Simulation summary

formula; symmetry; case; expt.; theory; remark; result
Gd2S3-type scandium(III) oxide; -; -; Sc2O3 (Ia-3): electronic permittivity 3.96 (square of refractive index), refractive index 1.994 (at 589 nm); DFT (PBEsol); -; "mean electronic relative permittivity 5.686; long-wavelength refractive index (mean over directions) 2.385"
tetragonal KAuSe₂; P4/mbm, no. 127; biaxial ε∥ = -3%, (100) plane; -; r²SCAN+D3(BJ); doubtful; "mean electronic relative permittivity 7.328; long-wavelength refractive index (mean over directions) 2.707"
hexagonal KBrI₂; P6₃/mmc, no. 194; -; -; DFT-LDA; -; "mean electronic relative permittivity 4.113; long-wavelength refractive index (mean over directions) 2.028"
rhombohedral NaLaS₂ (sodium lanthanum sulfide); R-3m, no. 166; -; -; r2SCAN meta-GGA; -; "mean electronic relative permittivity 4.748; long-wavelength refractive index (mean over directions) 2.179; birefringence (extraordinary less ordinary index) -0.253"
monoclinic BaTeF₆; C2/m, no. 12; same cell size and shape as SrTeF₆; -; r2SCAN meta-GGA; doubtful: a control may not isolate what it is meant to, or may not be quite as described; mean electronic relative permittivity 2.159
trigonal Mg₃Hg₂ZnS₆; P3m1, no. 156; -; -; DFT (PBEsol); doubtful; "mean electronic relative permittivity 6.453; mean lattice thermal conductivity at 300 K 2.592 W/(m K); lattice thermal conductivity across the c axis at 300 K 3.567 W/(m K); lattice thermal conductivity along the c axis at 300 K 0.642 W/(m K); mean lattice thermal conductivity at 300 K with a single isotope of each element 2.653 W/(m K); long-wavelength refractive index (mean over directions) 2.540"
hexagonal SrHOBr; P6₃mc, no. 186; -; -; DFT-LDA; -; "mean electronic relative permittivity 3.104; long-wavelength refractive index (mean over directions) 1.762; birefringence (extraordinary less ordinary index) -0.011"
trigonal Mg₂Zn₂S₃Se; P3m1, no. 156; uniaxially strained by +1% along [11-20]; -; SOGGA; -; "mean electronic relative permittivity 5.334; long-wavelength refractive index (mean over directions) 2.310"
rhombohedral Ra₄AsP₃H₄; R3m, no. 160; -; -; r2SCAN meta-GGA; doubtful; "mean electronic relative permittivity 5.665; long-wavelength refractive index (mean over directions) 2.380"
tetragonal SnGeO₄; I4₁md, no. 109; -; -; r²SCAN+D3(BJ)-ATM; -; "mean electronic relative permittivity 4.120; long-wavelength refractive index (mean over directions) 2.030"
monoclinic Mg₂Te₃O; P2₁, no. 4; -; -; DFT (PBEsol); doubtful; "mean electronic relative permittivity 10.43; long-wavelength refractive index (mean over directions) 3.230"
monoclinic KNa₂TlBr₃Cl; Pm, no. 6; -; -; DFT (PBEsol); -; "mean electronic relative permittivity 3.285; long-wavelength refractive index (mean over directions) 1.812"